DFT results

Formula	Symmetry	System	Functional	Remark	Result
orthorhombic Tl2Cu2ZrTe4	C222, No. 21	-	r2SCAN+rVV10	-	ΔE_f -0.48 eV/atom
orthorhombic HgGeN2	Pna2_1, No. 33	(320) slab	r²SCAN	may be polar	specific surface energy 1.18 J/m^2